Calculated properties

| crystal | space group | system | method | remark | computed widest gap near the Fermi level [eV] | computed gap between filled and empty levels [eV] |
|---|---|---|---|---|---|---|
| Ga5In3Se6S2 | P3m1 | neutral Ga_In defect (site 3 of 3), cell size N_atoms = 48 | B1WC | - | 1.321 | 1.321 |
| Au2NaKSe2 | Amm2 | - | HSE06 | - | 2.517 | 2.517 |
| AlGaNiO4 | Imma | neutral V_O defect (next to 1 Al, 1 Ga and 2 Ni), cell size N_atoms = 28 | GW (G0W0@r²SCAN) | not the ground state | 2.875 | 2.875 |
| Ga2HgS2Se2 | P1 | - | sX-LDA | - | 1.870 | 1.870 |